{"compound": "orthorhombic RuV3", "space_group": "Immm", "method": "r2SCAN", "states at the Fermi level [per eV per atom]": 0.62}
{"compound": "tetragonal Cu6TlS4", "space_group": "I4/mmm", "method": "r2SCAN", "states at the Fermi level [per eV per atom]": 0.40}
{"compound": "tetragonal SnPd7Sb2As2", "space_group": "I4/mmm", "method": "r2SCAN", "states at the Fermi level [per eV per atom]": 0.30}
{"compound": "orthorhombic AlPd6Ni", "space_group": "Cmmm", "method": "r2SCAN", "states at the Fermi level [per eV per atom]": 0.60}
{"compound": "rhombohedral PuScSe2", "space_group": "R-3m", "method": "r2SCAN", "states at the Fermi level [per eV per atom]": 0.93}
{"compound": "Hf6PdBi2", "space_group": "P-62m", "method": "r2SCAN", "states at the Fermi level [per eV per atom]": 0.52}
{"compound": "orthorhombic Ni5Co2Mn", "space_group": "Fmm2", "method": "r2SCAN", "states at the Fermi level [per eV per atom]": 0.74}
{"compound": "hexagonal ZnCuMg14", "space_group": "P-6m2", "method": "r2SCAN", "states at the Fermi level [per eV per atom]": 0.35}
{"compound": "trigonal Ta2CTeS", "space_group": "P3m1", "method": "r²SCAN+rVV10", "states at the Fermi level [per eV per atom]": 0.20}
{"compound": "orthorhombic Zn2Au3Mg2", "space_group": "Cmmm", "method": "r2SCAN", "states at the Fermi level [per eV per atom]": 0.25}
{"compound": "monoclinic AlTi4Sb", "space_group": "C2/m", "method": "r2SCAN", "states at the Fermi level [per eV per atom]": 0.68}
{"compound": "hexagonal Ga2Cu2HfY", "space_group": "P-6m2", "method": "r2SCAN", "states at the Fermi level [per eV per atom]": 0.42}
{"compound": "monoclinic Y6PN2S2", "space_group": "C2/m", "method": "r2SCAN", "states at the Fermi level [per eV per atom]": 0.38}
{"compound": "cubic Be15Cu8Ta6", "space_group": "Fm-3m", "method": "r2SCAN", "states at the Fermi level [per eV per atom]": 0.19}
{"compound": "tetragonal Ba2Pd4Ge3Bi", "space_group": "P-4m2", "method": "r2SCAN", "states at the Fermi level [per eV per atom]": 0.51}
{"compound": "hexagonal Au5Y", "space_group": "P-62m", "method": "r2SCAN", "states at the Fermi level [per eV per atom]": 0.46}